DFT results

Compound, Space group, Functional, Result
Ag2Mo2O7 (disilver dimolybdate), "P-1, triclinic", r²SCAN, shortest Mo–O bond length 1.70 Å; shortest Ag–O bond length 2.24 Å
Fe-Ni-Rh compound Fe5Ni6Rh, "Cmmm, orthorhombic", r²SCAN, shortest Fe–Ni bond length 2.49 Å; shortest Fe–Rh bond length 2.52 Å
Mo-Co-Ir compound MoCo2Ir, "Cmcm, orthorhombic", r²SCAN, shortest Mo–Co bond length 2.53 Å; shortest Co–Ir bond length 2.55 Å
Ni-Mn-Ga compound Ni2MnGa, "I4/mmm, tetragonal", r²SCAN, shortest Ni–Ga bond length 2.51 Å; shortest Ni–Mn bond length 2.51 Å
rubidium potassium uranium bromide (Rb2KUBr6), "C2/m, monoclinic", r2SCAN+U, shortest U–Br bond length 2.92 Å; shortest K–Br bond length 3.20 Å; shortest Rb–Br bond length 3.45 Å
LaInS2, P63/mmc, r2SCAN+rVV10, shortest La–S bond length 2.89 Å; shortest In–S bond length 3.25 Å
zirconium gold aluminum silicide (Zr3AuAl3Si2), "P-62m, hexagonal", r²SCAN, shortest Al–Si bond length 2.58 Å; shortest Au–Al bond length 2.62 Å; shortest Zr–Au bond length 2.78 Å
Sc4IrCu2In, R-3m, r²SCAN, shortest Sc–Ir bond length 2.67 Å; shortest Sc–Cu bond length 2.77 Å; shortest Sc–In bond length 2.95 Å
CsCe2CuTe4, Cmcm, r2SCAN+rVV10, shortest Cu–Te bond length 2.64 Å; shortest Ce–Te bond length 3.11 Å; shortest Cs–Te bond length 3.68 Å
lanthanum magnesium gallium selenide (La2MgGaSe5), "Cmc21, orthorhombic", r2SCAN+rVV10, shortest Ga–Se bond length 2.41 Å; shortest Mg–Se bond length 2.64 Å; shortest La–Se bond length 3.04 Å
NaBrO2·3H2O, "P-1, triclinic", r2SCAN+rVV10, shortest H–O bond length 0.97 Å; shortest Br–O bond length 1.72 Å; shortest Na–O bond length 2.32 Å
Sc7Au2Se2, Imm2, r²SCAN, shortest Sc–Au bond length 2.70 Å; shortest Sc–Se bond length 2.77 Å
nickel platinum boride (Ni8PtB2), "C2/m, monoclinic", r²SCAN, shortest Ni–B bond length 2.03 Å; shortest Ni–Pt bond length 2.44 Å
Sc-Ag-Zn compound ScAg2Zn2, "Cm, monoclinic", r²SCAN, shortest Ag–Zn bond length 2.51 Å; smallest zinc–zinc separation d_min 2.57 Å; shortest Sc–Zn bond length 2.79 Å
potassium silver zirconium sulfide (KAgZrS3), "P21/m, monoclinic", r²SCAN, shortest Ag–S bond length 2.47 Å; shortest Zr–S bond length 2.53 Å; shortest K–S bond length 3.20 Å
potassium copper plutonium telluride (KCuPuTe3), "Cmcm, orthorhombic", r2SCAN+rVV10, shortest Cu–Te bond length 2.60 Å; shortest Pu–Te bond length 3.03 Å; shortest K–Te bond length 3.50 Å
Mg-Ag-Zn compound Mg4Ag3Zn2, "C2/m, monoclinic", r²SCAN, shortest Ag–Zn bond length 2.73 Å; shortest Mg–Ag bond length 2.79 Å
Ca2Pt2In3Sn, Cm, r²SCAN, shortest Pt–Sn bond length 2.75 Å; shortest Pt–In bond length 2.77 Å; shortest Ca–Pt bond length 3.00 Å
Mn-Fe-Ga compound MnFeGa, "Pnma, orthorhombic", r²SCAN, shortest Fe–Ga bond length 2.43 Å; shortest Mn–Fe bond length 2.58 Å
Rh-Pt compound RhPt2, "I4/mmm, tetragonal", r²SCAN, shortest Rh–Pt bond length 2.74 Å
Na-Pb-Bi compound NaPbBi, "Cmc21, orthorhombic", r2SCAN+rVV10, shortest Pb–Bi bond length 3.13 Å; shortest Na–Bi bond length 3.48 Å
zinc palladium oxide (Zn2Pd3O8), "C2/m, monoclinic", r²SCAN, shortest Zn–O bond length 1.94 Å; shortest Pd–O bond length 1.97 Å
Mg3ZrRh3, Cmmm, r²SCAN, shortest Zr–Rh bond length 2.64 Å; shortest Mg–Rh bond length 2.69 Å
SnH3F9, "Cc, monoclinic", r2SCAN+rVV10, shortest H–F bond length 0.99 Å; smallest fluorine–fluorine separation d_min 1.40 Å; shortest Sn–F bond length 1.89 Å